Computed values

compound, symmetry, theory, result
monoclinic Ca3Ga2N4, #15, HSE06, assured hole density-of-states effective mass (HSE06) 0.89 mₑ
orthorhombic Ta2SbS10, #18, HSE06, assured hole density-of-states effective mass (HSE06) 6.34 mₑ; average in-plane hole effective mass (HSE06) 3.13 mₑ